Calculated properties

With RPBE ΔSCF on r2SCAN+rVV10 geometries, we obtain for a C atom (bonded to 3 H and C) of gaseous acetic acid (AcOH) (free gas-phase molecule) a C 1s ionization potential (IP, relative to vacuum, aligned to one experimental line) of 291.49 eV and a C 1s BE shift from C with 4 bonded H neighbors in CH4 vapor of 0.65 eV.

With PBE0-D3(BJ), we obtain for the gas-phase reaction CaF2 → CaF + F a Ca-F bond length to the leaving ligand in the reactant of 1.987 Å, a Σ(Wiberg-Mayer bond orders) to the leaving ligand of 0.29, a relaxed force constant of the bond that breaks of 225 N/m, a Σq_Bader over the atoms of the leaving ligand, reactant state of -0.83 e and an electronic dissociation energy to unrelaxed fragments of 572 kJ mol⁻¹.

With LAK on r2SCAN geometries, we obtain for an In atom (neighbours O at 2.16, 2.16, 2.17 and 2.17 Å; nearest metal In at 3.14 Å; 1.96 Å from the defect) with the most spin in its sphere at an O vacancy (charge +1; the missing O was bonded to 3 In; nearest metals In at 2.0 Å, In at 2.1 Å, In at 2.5 Å, In at 3.4 Å and In at 3.7 Å) in amorphous In2O3 (remark: not checked against measurements; a learned potential made the glass; the isotropic part lacks core polarization; this form is never the stable one in HSE06) a ¹¹⁵In hyperfine tensor average (A_xx + A_yy + A_zz)/3 of 1889 MHz, a smallest-magnitude principal value of the ¹¹⁵In hyperfine tensor of 1817 MHz, a principal hyperfine parameter A_ii of ¹¹⁵In (second largest in magnitude) of 1819 MHz and a largest-magnitude principal value of the ¹¹⁵In hyperfine tensor of 2030 MHz.

Calculations on the reaction HMe-amd* → Me-amd* + H* on Al/Sc-terminated Al3Sc(111) (HMe-amd: N,N'-dimethylacetamidine, Me-amd: N,N'-dimethylacetamidinate) with harmonic transition-state theory on RPBE//rev-vdW-DF2 yield a log₁₀ of the forward rate constant k_f (s⁻¹) at 200 °C of 10.8, a log₁₀ of the forward rate constant k_f (s⁻¹) at 300 °C of 11.5, a log₁₀ of the forward rate constant k_f (s⁻¹) at 400 °C of 11.9, a log10 of the reverse rate coefficient in s⁻¹ per surface site at 300 °C, for unit coverages of the reacting species of 6.5 and a log10 of the fraction of gas-phase collisions with the surface that lead to reaction at 300 °C of -6.5.

Calculations on B-doped wurtzite Al0.75Sc0.25N with B on 4.17% of cation sites (σ = 0, single SQS configuration, Al34Sc12B2N48) with DFT-PBEsol yield a longitudinal sound velocity v_33^D of 9.00 km/s.

With r2SCAN+rVV10, we obtain for polar orthorhombic ZrO2 (space group Pca2_1) with 12.5% of the cations replaced by Lu and 12.5% by Nb (σ = 0, single SQS configuration, Zr24Lu4Nb4O64) an ECN(O) of 3.3 and an average length of bonds to O of 2.133 Å.

Calculations on a surface N atom (bonded to 3 Si; 3.7 Å below the adsorbate-free surface's top heavy atom) beside intact adsorbed ZrCp(NMe2)3 on NH2/NH-terminated a-Si3N4 (4.3 NH2 nm⁻², 4.3 NH nm⁻²) (adsorbate coverage of 0.86 per nm²) with PBEsol ΔSCF on r2SCAN+rVV10 geometries (remark: its lab check passed, but had no case like this; one small patch, and a learned potential made the glass; the surface is metastable, as it has a lower form; partly dissociated, with a bond stretched by over 18%; a bond of the surface opens) yield a N 1s core-level binding energy (CLBE, from the surface's pre-adsorption vacuum level, aligned to one measured peak) of 401.35 eV and an E_B(N 1s) − E_B(substrate N 1s) of 0.18 eV.

Calculations on O2/RhSi(011) (MnP-type, Si-terminated, axes b < a < c) with detailed balance with unit sticking on RPBE//rev-vdW-DF2 (remark: the same calculation in rev-vdW-DF2 missed its lab check on binding energies) yield a lg(k_des/s⁻¹) at T = 200 °C of -0.8, a lg(k_des/s⁻¹) at T = 300 °C of 2.2 and a lg(k_des/s⁻¹) at T = 400 °C of 4.2.

With DFT-r2SCAN, we obtain for interstitial Zn in 4H-SiC (P63mc) (4H polytype, charge +2) a zinc–carbon distance for the 4 closest carbon neighbors of 1.95 Å, a Zn–C bond-stretching stiffness for each of the 4 C atoms closest to Zn of 11.2 eV/Å², a zinc–silicon distance for the 6 closest silicon neighbors of 2.35 Å and a Zn–Si bond-stretching stiffness for each of the 6 Si atoms closest to Zn of 7.6 eV/Å².

Calculations on the etch step HF(g) → F (on 3 Y) + H (on 1 O) (HF splitting its H-F bond, starting over Y and O) on clean Y2O3(111), bixbyite (D5_3) structure (in-plane supercell area: 1.94 nm2) with HSE06-D3(BJ)//r2SCAN+rVV10 (remark: not checked against measurements) yield an energy of the product relative to the separated reactants of -2.92 eV.

With PBE0-D3(BJ)//ωB97X-D3(BJ), we obtain for gaseous TiF2Cl2 (name: dichlorodifluorotitanium) (remark: not checked against measurements) an adiabatic ionisation energy of 11.43 eV, an EA_vert of 1.73 eV, an EA_adiab of 2.42 eV and a vertical detachment energy of the anion of 3.08 eV.

Calculations on Si(CH3)3–CH3 + H3O⁺(aq) (Si–C acid hydrolysis, low-k OSG cluster model) (reactants plus 3 explicit H2O, etchant conc. 1 M, dissociative mechanism) with ωB97M-V/SMD//B3LYP-D4 (remark: this method missed its lab check; probably too high, as the hydronium must stay beside the bond) yield a gas-phase electronic term ΔE‡_gas of the Gibbs energy of activation at 25 °C of 85.1 kJ mol⁻¹, a solvation part of ΔG_act (continuum model, T = 25 °C) of 21.4 kJ mol⁻¹, a ZPE contribution to ΔG‡ at 25 °C of -1.6 kJ mol⁻¹, a thermal enthalpy contribution to the Gibbs free energy of activation at 25 °C of -0.1 kJ mol⁻¹ and an entropic barrier −TΔS‡ at 25 °C of 51.0 kJ mol⁻¹.

With PBE0-D3(BJ)//ωB97X-D3(BJ), we obtain for gaseous Fe(C4H6)(CO)2 (name: (butadiene)dicarbonyliron) (remark: a ground state's spin is unsure) a singlet–triplet electronic energy gap (E_S − E_T) of 0.18 eV.

Calculations on the exchange reaction MoOCl4(g) + SiH2Cl2(g) → MoH(O)Cl3(g) + SiHCl3(g) with CCSD(T)//ωB97X-D3(BJ) (remark: not checked against measurements) yield an enthalpy change from reactants to products at 298 K of -43.8 kJ mol⁻¹.

Calculations on the reaction [C6H13S]* + Ru(tmm)(CO)3 → [C6H13S]Ru(tmm)(CO)2* + CO (Ru(tmm)(CO)3 = tricarbonyl(trimethylenemethane)ruthenium) at a full inhibitor layer of hexanethiol (bound by HexSH → C6H13S* + ½ H2; 5.6 per nm²), less one molecule per cell, on clean TiN (100) facet (in-plane cell area 1.78 nm², pressure of the gas 10 Pa) with transition-state theory on optB88-vdW//r2SCAN+rVV10 (remark: not checked against measurements; a higher saddle may lie on the way; an unconfirmed saddle; other bonds change too; with estimated vibrations) yield a base-10 logarithm of the reverse rate coefficient in s⁻¹ at 250 °C of 6.8 and a log10 of the reaction probability per surface collision at 250 °C of -29.1.

With scalar-relativistic r2SCAN, we obtain for an isolated Te⁰–Ir⁰ atom pair (lowest-energy electronic solution found) a splitting between the two lowest-energy electron configurations found (R = 1.4 Å) of 0.52 eV, a splitting between the two lowest-energy electron configurations found (R = 1.8 Å) of 0.40 eV, a splitting between the two lowest-energy electron configurations found (R = 2 Å) of 0.20 eV and a splitting between the two lowest-energy electron configurations found (R = 2.2 Å) of 0.42 eV.